Task: estimate the r2SCAN+rVV10 shifted to the HSE06 gap result for BaAlSbSe₄ (space group P2₁/m).
Answer: theoretical excess of the optical onset over the energy gap 0.18 eV, energy at which direct absorption first reaches 10 per micrometre 2.83 eV, absorption coefficient at 589 nm from direct transitions 0.00 per μm and ideal solar conversion efficiency of a 0.5 micron thick PV cell without phonon-assisted absorption 10.4 %

Q: What does r2SCAN shifted to the HSE06 gap give for the barium silver tungsten oxide Ba₂AgWO₆ (space group C2/m)?
A: The theoretical excess of the optical onset over the energy gap is 0.05 eV, the energy at which direct absorption first reaches 10 per micrometre is 1.93 eV and the ideal solar conversion efficiency of a 0.5 micron thick PV cell without phonon-assisted absorption is 23.9 %.

Task: estimate the r2SCAN shifted to the HSE06 gap result for the calcium ruthenium fluoride CaRuF₆ (space group R-3).
Answer: theoretical excess of the optical onset over the energy gap 0.07 eV, energy at which direct absorption first reaches 10 per micrometre 6.23 eV, absorption coefficient at 589 nm from direct transitions 0.00 per μm and ideal solar conversion efficiency of a 0.5 micron thick PV cell without phonon-assisted absorption 4.0 %

Q: What does r2SCAN+rVV10 shifted to the HSE06 gap give for NbTeI3 (space group P2/c)?
A: The theoretical excess of the optical onset over the energy gap is 0.21 eV, the energy at which direct absorption first reaches 10 per micrometre is 2.20 eV, the absorption coefficient at 589 nm from direct transitions is 9.2 per μm and the ideal solar conversion efficiency of a 0.5 micron thick PV cell without phonon-assisted absorption is 26.6 %.

Task: estimate the r2SCAN+rVV10 shifted to the HSE06 gap result for the cesium americium oxide Cs₈AmO₆ (space group R-3).
Answer: theoretical excess of the optical onset over the energy gap 0.15 eV, energy at which direct absorption first reaches 10 per micrometre 3.47 eV, absorption coefficient at 589 nm from direct transitions 1.9 per μm and ideal solar conversion efficiency of a 0.5 micron thick PV cell without phonon-assisted absorption 22.4 %

Q: What does r2SCAN+rVV10 shifted to the HSE06 gap give for Rb₂LiAlBi₂ intermetallic (space group Ibam)?
A: The theoretical excess of the optical onset over the energy gap is 0.15 eV, the energy at which direct absorption first reaches 10 per micrometre is 1.84 eV, the absorption coefficient at 589 nm from direct transitions is 13 per μm and the ideal solar conversion efficiency of a 0.5 micron thick PV cell without phonon-assisted absorption is 27.9 %.

Task: estimate the r2SCAN+rVV10 shifted to the HSE06 gap result for the lithium yttrium actinium telluride Li₂YAcTe₄ (space group P2/m).
Answer: theoretical excess of the optical onset over the energy gap 0.90 eV, energy at which direct absorption first reaches 10 per micrometre 2.76 eV, absorption coefficient at 589 nm from direct transitions 0.085 per μm and ideal solar conversion efficiency of a 0.5 micron thick PV cell without phonon-assisted absorption 8.1 %

Q: What does r2SCAN shifted to the HSE06 gap give for La₂AgSbS₅ (space group Cmc2₁)?
A: The theoretical excess of the optical onset over the energy gap is 0.19 eV, the energy at which direct absorption first reaches 10 per micrometre is 1.61 eV, the absorption coefficient at 589 nm from direct transitions is 10 per μm and the ideal solar conversion efficiency of a 0.5 micron thick PV cell without phonon-assisted absorption is 23.7 %.

Q: What does r2SCAN+rVV10 shifted to the HSE06 gap give for Rb2BaUSe4 (space group P2/m)?
A: The theoretical excess of the optical onset over the energy gap is 0.40 eV, the energy at which direct absorption first reaches 10 per micrometre is 3.38 eV, the absorption coefficient at 589 nm from direct transitions is 0.00 per μm and the ideal solar conversion efficiency of a 0.5 micron thick PV cell without phonon-assisted absorption is 7.2 %.

Task: estimate the r2SCAN+U shifted to the HSE06 gap result for the iron titanium oxide Fe₇Ti₅O₁₈ (space group P1).
Answer: theoretical excess of the optical onset over the energy gap 0.09 eV, energy at which direct absorption first reaches 10 per micrometre 3.25 eV, absorption coefficient at 589 nm from direct transitions 0.97 per μm and ideal solar conversion efficiency of a 0.5 micron thick PV cell without phonon-assisted absorption 27.2 %

Task: estimate the r2SCAN shifted to the HSE06 gap result for the copper cadmium phosphide Cu₂Cd₃P₁₀ (space group R3m).
Answer: theoretical excess of the optical onset over the energy gap 0.19 eV, energy at which direct absorption first reaches 10 per micrometre 2.09 eV, absorption coefficient at 589 nm from direct transitions 11 per μm and ideal solar conversion efficiency of a 0.5 micron thick PV cell without phonon-assisted absorption 24.7 %

Task: estimate the r2SCAN shifted to the HSE06 gap with spin–orbit coupling result for Ac2PbAt2 (space group R-3m).
Answer: theoretical excess of the optical onset over the energy gap 0.32 eV, energy at which direct absorption first reaches 10 per micrometre 0.76 eV, absorption coefficient at 589 nm from direct transitions 17 per μm and ideal solar conversion efficiency of a 0.5 micron thick PV cell without phonon-assisted absorption 5.5 %